First-principles data

Q: What does r²SCAN+rVV10 give for triclinic ScTeSe in P-1?
A: The D_calc is 5.42 g/cm3, the signed distance to the hull of all other phases (positive above) is 95 meV per atom and the cohesive energy of the solid is 4.54 eV atom⁻¹.

Task: estimate the r²SCAN+U result for triclinic Cu₇V₆O₁₉ in P-1.
Answer: D_calc 5.11 g/cm3 and signed distance to the hull of all other phases (positive above) 0 meV per atom

Task: estimate the r²SCAN+U+rVV10 result for trigonal Ti₂GeO₆ in P-31m.
Answer: D_calc 5.02 g/cm3 and signed distance to the hull of all other phases (positive above) 132 meV per atom

Task: estimate the r²SCAN+rVV10 result for Bi3GeS6 in Cmc21.
Answer: D_calc 5.91 g/cm3, signed distance to the hull of all other phases (positive above) 98 meV per atom, cohesive energy of the solid 3.33 eV atom⁻¹ and Fermi-level density of states 0.42 per eV per atom

Task: estimate the r²SCAN+rVV10 result for orthorhombic LaSn₅ in Pmma.
Answer: D_calc 7.12 g/cm3, signed distance to the hull of all other phases (positive above) 58 meV per atom, cohesive energy of the solid 3.94 eV atom⁻¹ and Fermi-level density of states 0.41 per eV per atom

Q: What does r2SCAN meta-GGA give for orthorhombic La₂Mg₃Sn₄ in Cmce?
A: The D_calc is 5.72 g/cm3, the signed distance to the hull of all other phases (positive above) is 33 meV per atom, the cohesive energy of the solid is 3.46 eV atom⁻¹ and the Fermi-level density of states is 0.41 per eV per atom.

Task: estimate the r²SCAN+U result for tetragonal NiGaCrO₄ in P4₁22.
Answer: D_calc 5.74 g/cm3 and signed distance to the hull of all other phases (positive above) -29 meV per atom

Task: estimate the r²SCAN+rVV10 result for monoclinic RbHf₂Br₉ in P2/c.
Answer: D_calc 4.97 g/cm3, signed distance to the hull of all other phases (positive above) 3 meV per atom and cohesive energy of the solid 3.97 eV atom⁻¹

Q: What does r²SCAN+rVV10 give for gunningite (ZnSO₄·H₂O)?
A: The D_calc is 3.44 g/cm3, the signed distance to the hull of all other phases (positive above) is -25 meV per atom and the cohesive energy of the solid is 4.10 eV atom⁻¹.
When it is measured, the density is 3.195 g/cm³ (monoclinic).

Q: What does r2SCAN meta-GGA give for monoclinic HgSnS₃ in P2₁/m?
A: The D_calc is 5.67 g/cm3, the signed distance to the hull of all other phases (positive above) is 40 meV per atom and the cohesive energy of the solid is 2.84 eV atom⁻¹.

Task: estimate the r2SCAN meta-GGA result for cubic MgAuSb in F-43m.
Answer: D_calc 8.40 g/cm3, signed distance to the hull of all other phases (positive above) -69 meV per atom, cohesive energy of the solid 3.03 eV atom⁻¹ and Fermi-level density of states 0.13 per eV per atom

Q: What does r²SCAN+rVV10 give for Rb2HgO2 in I4/mmm?
A: The D_calc is 5.67 g/cm3, the signed distance to the hull of all other phases (positive above) is -237 meV per atom and the cohesive energy of the solid is 2.81 eV atom⁻¹.

Task: estimate the r2SCAN meta-GGA result for tetragonal ordered Cd₀.₇₅Zn₀.₂₅Te in I-42m.
Answer: D_calc 5.67 g/cm3, signed distance to the hull of all other phases (positive above) 4 meV per atom and cohesive energy of the solid 2.28 eV atom⁻¹

Task: estimate the r²SCAN+rVV10 result for cubic Tl₆CdBr₈ in Fm-3m.
Answer: D_calc 5.85 g/cm3, signed distance to the hull of all other phases (positive above) 54 meV per atom and cohesive energy of the solid 2.75 eV atom⁻¹

Q: What does r2SCAN meta-GGA give for Ba3Fe2WO9 in P63/mmc?
A: The D_calc is 6.99 g/cm3, the signed distance to the hull of all other phases (positive above) is 39 meV per atom and the cohesive energy of the solid is 5.82 eV atom⁻¹.

Task: estimate the r²SCAN+rVV10 result for BaPd2S4 in P21/m.
Answer: D_calc 5.16 g/cm3, signed distance to the hull of all other phases (positive above) -19 meV per atom and cohesive energy of the solid 4.34 eV atom⁻¹

Task: estimate the r2SCAN meta-GGA result for cubic Sr₆In₂O in Fm-3m.
Answer: D_calc 4.24 g/cm3, signed distance to the hull of all other phases (positive above) 54 meV per atom, cohesive energy of the solid 2.96 eV atom⁻¹ and Fermi-level density of states 0.70 per eV per atom

Task: estimate the r2SCAN meta-GGA result for Pr4ZnSi3 in Pmm2.
Answer: D_calc 5.84 g/cm3, signed distance to the hull of all other phases (positive above) 13 meV per atom and Fermi-level density of states 0.50 per eV per atom

Task: estimate the r2SCAN meta-GGA result for La16IrSi11 in P-4.
Answer: D_calc 5.60 g/cm3, signed distance to the hull of all other phases (positive above) 19 meV per atom, cohesive energy of the solid 5.08 eV atom⁻¹ and Fermi-level density of states 0.24 per eV per atom

Q: What does r2SCAN meta-GGA give for tetragonal Gd₂VO₄(AsO₄) in I-4m2?
A: The D_calc is 5.76 g/cm3, the signed distance to the hull of all other phases (positive above) is -1 meV per atom and the cohesive energy of the solid is 6.10 eV atom⁻¹.

Task: estimate the r2SCAN meta-GGA result for Cs2Ag2TiS4 in P42/mcm.
Answer: D_calc 4.31 g/cm3, signed distance to the hull of all other phases (positive above) -58 meV per atom and cohesive energy of the solid 3.82 eV atom⁻¹

Q: What does r2SCAN meta-GGA give for cubic TmNiSb in F-43m?
A: The D_calc is 9.52 g/cm3 and the signed distance to the hull of all other phases (positive above) is -125 meV per atom.

Q: What does r²SCAN+rVV10 give for monoclinic Bi₈PtGe₇Se₂₀ in Cm?
A: The D_calc is 7.08 g/cm3, the signed distance to the hull of all other phases (positive above) is 106 meV per atom and the cohesive energy of the solid is 3.31 eV atom⁻¹.

Task: estimate the r2SCAN meta-GGA result for cubic barium yttrium niobate (Ba₂YNbO₆) in Fm-3m.
Answer: D_calc 6.06 g/cm3, signed distance to the hull of all other phases (positive above) -68 meV per atom and cohesive energy of the solid 6.56 eV atom⁻¹
In experiments on Ba2YNbO6 (Fm-3m), the density is 6.11 g/cm³.